RPBE//rev-vdW-DF2 run on the reaction Al(N(CH3)2)2(Cp)* → Al(N(CH3)2)(Cp)* + N(CH3)2* on Al-terminated RuAl(100) finished: activation barrier relative to the adsorbed reactant = 0.71 eV, transition-state energy relative to the gas-phase reactant = -0.34 eV
r2SCAN+rVV10//rev-vdW-DF2 run on reaction Ru(EtCp)2* → Ru(EtCp)* + (EtCp)* on Ru(0001) precovered with 5.0 O per nm², 1.59 nm² of surface per periodic cell (remark: the same calculation in rev-vdW-DF2 missed its lab check on clean surfaces' barriers; a lower path, on which other bonds change too, may exist; the path may rise further; only an estimate, as no saddle converged) finished: activation barrier relative to the adsorbed reactant = 1.80 eV
RPBE//rev-vdW-DF2 run on elementary step Ni(NO)* + * → Ni* + NO* on NiSi(111) (Ni/Si termination) (remark: the surface itself rearranges) finished: activation barrier relative to the adsorbed reactant = 1.01 eV
RPBE//rev-vdW-DF2 run on CH3CH2CH3_ads → CH3CH2CH2_ads + H_ads on aluminum-terminated Al3Ti(110) (remark: the reactant is unbound in this method, so this means little) finished: activation barrier relative to the adsorbed reactant = 1.90 eV
rev-vdW-DF2 run on Mo(CO)5* dissociation to Mo(CO)4* and CO* on the silicon-terminated hexagonal MoSi2(10-11) surface (remark: this method missed its lab check; the surface itself rearranges) finished: activation barrier relative to the adsorbed reactant = 0.35 eV
rev-vdW-DF2 run on the reaction CH2C(O)CHCO* → CHC(O)CHCO* + H* on Co(0001) (remark: this method missed its lab check) finished: activation barrier relative to the adsorbed reactant = 0.81 eV
rev-vdW-DF2 run on dissociation of adsorbed cyclo[C(CH3)CH2CH2CH2CH2] into cyclo[C(CH3)CH2CH2CH2CH]* and H* on Rh(111) (remark: this method missed its lab check) finished: activation barrier relative to the adsorbed reactant = 0.22 eV
r2SCAN+rVV10//rev-vdW-DF2 run on decomposition of surface-bound BH2N(CH3)2 to surface-bound BHN(CH3)2 and hydrogen adatom on Mo(111) (remark: the same calculation in rev-vdW-DF2 missed its lab check) finished: activation barrier relative to the adsorbed reactant = 0.18 eV, transition-state energy relative to the gas-phase reactant = -2.03 eV
rev-vdW-DF2 run on the reaction CCHC* → CHC* + C* on Ir(211) (remark: this method missed its lab check) finished: activation barrier relative to the adsorbed reactant = 1.23 eV
r2SCAN+rVV10//rev-vdW-DF2 run on CH3N(C)CH2CH2N(CH2)CH3* → CH3N(C)CH2CH2N(CH)CH3* + H* on Al/Co-terminated CoAl(110) (remark: the same calculation in rev-vdW-DF2 missed its lab check; the slab's lower magnetic state isn't used) finished: activation barrier relative to the adsorbed reactant = 0.24 eV
optB88-vdW//rev-vdW-DF2 run on SiCl3N(CH3)2* dissociation to N(CH3)2* + SiCl3* on Si-terminated TiSi2 (C54) (111) (remark: the same calculation in rev-vdW-DF2 missed its lab check; only an estimate, as no saddle converged) finished: activation barrier relative to the adsorbed reactant = 1.30 eV, transition-state energy relative to the gas-phase reactant = 0.51 eV
optB88-vdW//rev-vdW-DF2 run on CHCCHCC(a) → CHCC(a) + CHC(a), IrAl(110), Al/Ir termination (remark: the same calculation in rev-vdW-DF2 missed its lab check) finished: activation barrier relative to the adsorbed reactant = 2.13 eV
r2SCAN+rVV10//rev-vdW-DF2 run on dissociation of adsorbed AlF2 into adsorbed AlF and an adsorbed F atom on Al-terminated γ-TiAl(110) (remark: the same calculation in rev-vdW-DF2 missed its lab check; the slab's lower magnetic state isn't used) finished: activation barrier relative to the adsorbed reactant = 0.72 eV
optB88-vdW//rev-vdW-DF2 run on CH2_ads → CH_ads + H_ads on silicon-terminated CoSi2(111) (remark: the same calculation in rev-vdW-DF2 missed its lab check) finished: activation barrier relative to the adsorbed reactant = 1.67 eV
rev-vdW-DF2 run on reaction Al(C2H5)(acac)* → Al(acac)* + C2H5* on Al-terminated θ-CuAl2(001), acac: acetylacetonate (remark: this method missed its lab check) finished: activation barrier relative to the adsorbed reactant = 1.18 eV
RPBE//rev-vdW-DF2 run on ring-opening reaction of cyclo[CH(O)CHCHCHCH]* to adsorbed CHCHCHCHCHO over Cu(111) finished: activation barrier relative to the adsorbed reactant = 0.76 eV